Simulation summary

With LDA, we obtain for the HfTi2Fe(110) surface (space group P4/mmm) (8.4 Å thick) (remark: doubtful) a surface energy σ of 2.01 J/m².

With optB86b-vdW, we obtain for an atomically thin sheet of WSSe (space group Pm) (N = 4 layers) (remark: doubtful) a VBM depth below vacuum of 4.51 eV.